Computed values

crystal & case & method & remark & result \\
\hline
Zr adatom on (111)-oriented L12 Al$_{3}$Zr with a mixed Al/Zr outermost layer & ideal cut & RPBE & the same calculation in r2SCAN missed its lab check on pure metals' adatoms; its lowest form is Zr on Al's site plus Al adatom; uses lower magnetic states in which it wasn't relaxed & migration barrier 0.74 eV; activation energy of diffusion, formation plus migration (stoichiometric crystal at 300 °C) 3.06 eV; migration barrier counted from the lowest metastable state on its path 0.20 eV; saddle-point energy relative to the unreconstructed defect 0.41 eV \\
c-elemental silicon & Ga$_{\mathrm{Si}}$-Va$_{\mathrm{Si}}$ associate, net spin 0 μB at charge +1 and 1 μB at charge 0 & HISS & the carrier changes its orbital on the way; such barriers missed their lab check, and real ones can be far lower & classical capture barrier from the configuration-coordinate curves (hole capture at charge 0) 0.10 eV \\
Ir(CH$_{2}$CHCH$_{2}$)$_{3}$* → Ir(CH$_{2}$CHCH$_{2}$)$_{2}$(CH$_{2}$CHCH)* + H* on Al/Ir-terminated IrAl(110) with 2.8 preadsorbed CH$_{2}$CHCH$_{2}$ per nm² & 1.79 nm² cell & r2SCAN+rVV10//rev-vdW-DF2 & the same calculation in rev-vdW-DF2 missed its lab check on clean surfaces' barriers & activation barrier from the adsorbed reactant 0.28 eV; energy of the transition state relative to the gas-phase reactant -0.44 eV \\
amorphous InGaZnO4 (cooled at 270 K/ps) & O atom (bonded to 2 Ga and 1 Zn; 3.56 Å from the defect) at an O vacancy (charge +2; the missing O was bonded to 1 Ga and 2 Zn; nearest metals Ga at 2.0 Å, Ga at 3.0 Å, Zn at 3.0 Å, Zn at 3.0 Å and Ga at 3.1 Å) & r2SCAN & not checked against measurements; a learned potential made the glass; includes a lasting rearrangement of the glass; without the cell's charged background, about 0.2 eV higher per unit of positive charge; with the core hole its sign may differ & initial-state O 1s binding-energy shift (relative to its element's mean in the defect-free film) -0.02 eV; initial-state O 1s binding-energy shift (relative to the same atom without the defect) -0.09 eV \\
the aqueous conversion of [Bi(C2H6O7P2)(H2O)6]⁺ (dodecahedral, singlet, ligand bound by 2 phosphoryl O, protonated at alcohol O and phosphoryl O ×2) to [Bi(C2H6O7P2)(H2O)5]⁺ (pentagonal bipyramidal, singlet, ligand bound by 2 phosphoryl O, protonated at alcohol O and phosphoryl O ×2) & balanced by liquid water; ligand, in any protonation state: 1-hydroxyethane-1,1-diphosphonate & ωB97M-V/SMD//B3LYP-D4 with no outer waters & not checked against measurements & standard Gibbs energy change at 25 °C -8.6 kJ/mol \\
Cl interstitial in amorphous In-Ga-Zn-O (In:Ga:Zn = 1:1:2) & at a site where it rests at charge -1 as a chloride ion, with Cl bonded to Zn at 2.31 Å, Zn at 2.62 Å, Fermi level at the conduction band minimum, against ½Cl2 & DD-PBE0 & a learned potential made the glass; not checked against measurements; one site in one model & formation energy (charge -1) -1.42 eV \\
amorphous Ga-Zn mixed oxide with a molar Ga-to-Zn ratio of 1:1 & Zn atom (neighbours O at 1.89, 1.93 and 1.97 Å; nearest metal Ga at 2.77 Å; 3.61 Å from the defect) at an O vacancy holding one H (charge 0; as H on metal; the missing O was bonded to 1 Ga and 3 Zn; nearest metals Zn at 2.0 Å, Zn at 2.0 Å, Ga at 2.0 Å, Zn at 2.1 Å and Zn at 3.6 Å) & HSE06 on r2SCAN geometries & a learned potential made the glass; this form is never the stable one in HSE06 & net s spin on the atom (in its PAW sphere) 0.038 electrons; net p spin on the atom (in its PAW sphere) 0.049 electrons; net d spin on the atom (in its PAW sphere) 0.014 electrons \\
aqueous P2O7⁴⁻ & singlet; ligand, in any protonation state: pyrophosphate & ωB97M-V/SMD//B3LYP-D4 with no outer waters & - & HOMO energy -8.695 eV; LUMO energy (may be a diffuse state) 1.201 eV; continuum solvation energy -3196.1 kJ/mol; dipole moment (about the center of mass) 1.78 D \\
amorphous HfO$_{2}$ film surface with an areal OH density of 6.7/nm² & reaction HfCl4 → HfCl3* + Cl* at a full inhibitor layer of HCOOH (bound by HCOOH + OH* → CHO2* + H2O; 6.7 per nm²), less one molecule per cell,, 1.19 nm² cell, gas at 10 Pa & transition-state theory on HSE06-D3(BJ)//r2SCAN+rVV10 & not checked against measurements; from a constrained structure, not a true saddle; one patch of a glass that a learned potential made; other bonds change too; the product can fall back, so it assumes a further step that takes 1 s; with estimated vibrations & log10 of the net rate per site in s⁻¹, ignoring competing reactions (150 °C) 1.4; log10 of the net rate per site in s⁻¹, ignoring competing reactions (250 °C) 2.5; log10 of the net rate per site in s⁻¹, ignoring competing reactions (350 °C) 0.6 \\
ZrCp(NMe2)3 adsorbed on amorphous Si3N4 with 4.3 NH2 and 4.3 NH per nm² & coverage 0.86 per nm², intact & r2SCAN+rVV10 & partly dissociated, with a bond stretched by over 18%; one small patch, and a learned potential made the glass; the surface is metastable, as it has a lower form; a bond of the surface opens & shortest bond from adsorbate Zr to surface N 2.39 Å; shortest bond from adsorbate N to surface Si 1.81 Å; largest change in Zr-N bond length on adsorption 0.468 Å; largest change in Zr-C bond length on adsorption -0.054 Å; largest change in C-N bond length on adsorption 0.031 Å \\
amorphous In-Ga-Zn oxide (In:Ga:Zn = 2:1:1) & Ga atom (bonded to 4 O at 1.82 to 1.86 Å), defect-free, quenched sample 1 & r2SCAN & such values missed their lab check; a learned potential made the glass & quadrupole coupling C_Q of ⁷¹Ga -15.0 MHz; field-gradient asymmetry η 0.77 \\
neutral S atom interacting with a neutral La atom in vacuum & lowest electronic state found, spin-unrestricted & scalar-relativistic Hartree-Fock & unlike r2SCAN's & net number of unpaired spins (1 Å apart) 3; net number of unpaired spins (1.4 Å apart) 3 \\
bare (111)-oriented rhodium surface & N atom (bonded to 2 C and Zr) of intact adsorbed Zr(NMe2)4, coverage 1.01 per nm² & RPBE ΔSCF on r2SCAN+rVV10 geometries & its lab check passed, but had no case like this; the hole is probably overscreened in this small cell; a charge-transfer final state, so the main line may lie higher & core-level N 1s binding energy (from the Fermi level, calibrated to one measured line) 397.81 eV \\
hexagonal GaN (P63mc) with Ge substituting for 6.25% of the N atoms (2.7×10²¹ cm⁻³) & periodic array of neutral dopants, at the undoped r2SCAN lattice, no spin-orbit coupling & r2SCAN & not checked against measurements; the valence band edge is ill-defined & calculated mean energy of the majority-spin Ge p level in the gap (above the valence band edge) 0.85 eV; calculated bottom of the majority-spin Ge p level in the gap (above the valence band edge) -0.19 eV; calculated top of the majority-spin Ge p level in the gap (above the valence band edge) 1.92 eV; filling of the majority-spin Ge p level in the gap 91 %; share on Ge of the majority-spin Ge p level in the gap 31 % \\
amorphous Ga-Zn mixed oxide with a molar Ga-to-Zn ratio of 2:1 & O atom (bonded to 2 Ga and 2 Zn; 3.15 Å from the defect) at interstitial H (charge +1; as a hydroxyl; nearest metals Ga at 2.4 Å, Zn at 2.5 Å, Zn at 2.5 Å, Ga at 2.7 Å and Ga at 2.8 Å) & LAK on r2SCAN geometries & such values missed their lab check; a learned potential made the glass & quadrupole coupling C_Q of ¹⁷O 4.50 MHz \\
amorphous Si$_{2}$N$_{2}$O surface terminated with 1.7 NH$_{2}$, 3.4 OH and 3.4 NH groups per nm² & reaction N-H* + Si2H6 → N-SiH2(SiH3)* + H2, 1.18 nm² cell & ωB97M-V//r2SCAN+rVV10 with a CCSD(T) cluster correction & not checked against measurements; its edge-sharing tetrahedra may be unusually reactive; one patch of a glass that a learned potential made; the slab has a lower form & reaction energy (from the separated reactants to the adsorbed products) -0.47 eV; reaction energy (from the separated reactants to the separated products) -0.48 eV \\
amorphous mixed oxide of indium, gallium and zinc in the atomic proportions 1:3:2 & O atom (bonded to 2 Ga and 1 Zn; 3.84 Å from the defect) at interstitial H (charge -1; as H on metal; nearest metals Zn at 1.8 Å, In at 1.8 Å, Ga at 2.6 Å, Zn at 2.9 Å and Zn at 3.0 Å) & r2SCAN & such values missed their lab check; a learned potential made the glass; usually not the lowest form at this charge & quadrupole coupling C_Q of ¹⁷O 5.51 MHz; field-gradient asymmetry η 0.83 \\
amorphous In-Zn oxide (In:Zn = 2:1) & 10 O atoms (those within 4 Å of the defect) at an O vacancy (charge +2; the missing O was bonded to 3 In and 1 Zn; nearest metals Zn at 1.9 Å, In at 2.1 Å, In at 2.4 Å, In at 2.9 Å and In at 3.3 Å) & r2SCAN & not checked against measurements; a learned potential made the glass; includes a lasting rearrangement of the glass; without the cell's charged background, about 0.2 eV higher per unit of positive charge & mean initial-state O 1s binding-energy shift (relative to the same atoms without the defect) 0.26 eV \\
amorphous SiO2 with 4.1 OH per nm² & etch step (*O)SiF3 + HF(g) + NH3(g) → *OH + NH3(g) + SiF4(g) (HF breaking the last Si-O back bond, with NH3 as the proton's relay; once the site has reacted with 2 HF), at a site where one Si atom starts bonded to F at 1.56, F at 1.57, F at 1.57, O at 1.60 Å, 1.45 nm² cell & r2SCAN+rVV10 & one patch of a glass that a learned potential made; one site of one small amorphous model; the surface is metastable, as it has a lower form & zero-point correction to the activation barrier (from an intermediate) -0.12 eV; zero-point correction to the transition-state energy (relative to the separated reactants) 0.16 eV; zero-point correction to the co-adsorption energy of both molecules before reaction 0.16 eV; zero-point correction to the reaction energy (from the separated reactants to the separated products) 0.08 eV \\
one Mo atom on free-standing pristine monolayer 1H-MoS2, at 6% biaxial tension & - & rev-vdW-DF2 on r2SCAN+rVV10 geometries & the same calculation in r2SCAN+rVV10 missed its lab check; may not be converged & energy relative to the free atom (at the transition state for passing through) -2.50 eV \\
elementary step AlH$_{3}$Cl* + * → AlH$_{3}$* + Cl* on θ-CuAl$_{2}$(001) with Al termination & - & harmonic transition-state theory on optB88-vdW//rev-vdW-DF2 & the same calculation in rev-vdW-DF2 missed its lab check on barriers & log10 of the forward rate constant in s⁻¹ (200 °C) 9.9; log10 of the forward rate constant in s⁻¹ (300 °C) 10.5; log10 of the forward rate constant in s⁻¹ (400 °C) 11.0; log10 of the backward rate constant in s⁻¹ (300 °C, per site at unit coverages) 10.4 \\
one Ni atom on free-standing monolayer 1T-PtSe2 with one Pt vacancy & - & RPBE on r2SCAN+rVV10 geometries & the same calculation in r2SCAN+rVV10 missed its lab check; a much deeper state that heals the lattice may be missing; a lower state that displaces an atom of the sheet isn't counted & binding energy (at its deepest site, against the free atom, positive if bound) 4.12 eV \\
loss of one H atom from adsorbed CH$_{3}$CH(CH$_{3}$)CH$_{3}$ to the Hf/N-terminated HfN(100) surface, leaving CH$_{3}$C(CH$_{3}$)CH$_{3}$* and H* & - & harmonic transition-state theory on RPBE//rev-vdW-DF2 & the program warned about an electronic state; the reactant is unbound in this method, so this means little & log10 of the forward rate constant in s⁻¹ (200 °C) -4.3; log10 of the forward rate constant in s⁻¹ (300 °C) -1.4; log10 of the forward rate constant in s⁻¹ (400 °C) 0.6 \\
wurtzite AlN alloyed with Lu at 4.17% of the cation sites & stress-free, one quasi-random Al46Lu2N48 cell & LDA & - & longitudinal sound speed along c at open circuit 10.02 km/s \\
t-Hf$_{0.5}$Zr$_{0.5}$O$_{2}$ (space group P42/nmc) co-doped with 6.25% Y and 6.25% Gd on cation sites plus 3.12% compensating V_O per O site & stress-free, one quasi-random Hf14Zr14Y2Gd2O62 cell & r2SCAN+rVV10 & not checked against measurements; the tetragonal cell is distorted, and is tetragonal only on average; nearer to cubic than to tetragonal & Hill bulk modulus 217 GPa; Hill shear modulus 84 GPa \\
reaction of the F⁻ anion with the silicon nitride model compound Si(NH$_{2}$)F$_{2}$-NH$_{2}$ to break the Si–N bond under aqueous conditions & 3 further explicit waters, etchant at 1 mol/L, associative path & ωB97M-V/C-PCM//B3LYP-D4 & this method missed its lab check & Gibbs energy of the seventh transition state relative to the separated reactants (Si-N breaks, 25 °C) 7.0 kJ/mol; Gibbs energy of the product complex relative to the separated reactants (25 °C) -65.9 kJ/mol \\
O vacancy in amorphous Ga–Zn–O with a cation ratio Ga:Zn of 5:1 & 174-atom sample no. 4 & HISS + transition-state theory with r2SCAN prefactors & a learned potential made the glass; not checked against measurements & log10 of the defect's diffusivity in cm²/s (at 100 °C, Fermi level at the conduction band minimum, with trapping at charge 0) -48.1; log10 of the defect's diffusivity in cm²/s (at 200 °C, Fermi level at the conduction band minimum, with trapping at charge 0) -37.9; log10 of the defect's diffusivity in cm²/s (at 300 °C, Fermi level at the conduction band minimum, with trapping at charge 0) -31.2; log10 of the defect's diffusivity in cm²/s (at 400 °C, Fermi level at the conduction band minimum, with trapping at charge 0) -26.6 \\
bare CoSi2(111), ending in a Si-Co-Si trilayer & H2 adsorbed, 1.10 nm² cell & r2SCAN+rVV10 & - & shortest distance from the molecule's H to the surface's Si 3.50 Å; net Bader charge of the adsorbed molecule -0.01 e \\
reaction HCOOH* → HCO* + OH* on Ru(0001) precovered with 1.3 PhEt per nm² & 1.59 nm² cell, PhEt: ethylbenzene & r2SCAN+rVV10//rev-vdW-DF2 & the same calculation in rev-vdW-DF2 missed its lab check on clean surfaces' barriers; the clean surface's cell may differ in width & energy of the transition state less that on the clean surface, both relative to the gas 0.03 eV \\
single Co adatom on a free-standing pristine 1T-HfS$_{2}$ monolayer & where it lands, in a periodic sheet of 48 atoms & HSE06+rVV10 on r2SCAN+rVV10 geometries & - & highest filled level relative to the vacuum (on the atom's side) -5.13 eV; lowest empty level relative to the vacuum (on the atom's side) -4.73 eV \\
amorphous Al$_{2}$O$_{3}$ film surface with an areal OH density of 7.2/nm² & reaction [CH3O3S]* + MoCl5 → Cl* + [CH3O3S]MoCl4 at a full inhibitor layer of methanesulfonic acid (bound by MeSO3H + OH* → CH3SO3* + H2O; 3.6 per nm²), 1.11 nm² cell, gas at 10 Pa & transition-state theory on HSE06-D3(BJ)//r2SCAN+rVV10 & not checked against measurements; from a constrained structure, not a true saddle; in the adsorbed product the ligand only bridges to the surface; one patch of a glass that a learned potential made; the slab has a lower form; the true top may be higher; with estimated vibrations & log10 of the net rate per site in s⁻¹, ignoring competing reactions (250 °C) -4.8; log10 of the net rate per site in s⁻¹, ignoring competing reactions (400 °C) -4.2; log10 of the net rate per site in s⁻¹, ignoring competing reactions (550 °C) -3.9 \\
neutral Ge–O bond hydrolysis in Ge(OH)$_{2}$F–OGe(OH)$_{3}$ (GeO$_{2}$ cluster model) in water & 3 further explicit waters, in pure water, associative path & ωB97M-V/C-PCM//B3LYP-D4 & this method missed its lab check & Gibbs energy of the fourth transition state relative to the separated reactants (Ge-O breaks, 25 °C) 18.3 kJ/mol; Gibbs energy of the product complex relative to the separated reactants (25 °C) 14.2 kJ/mol \\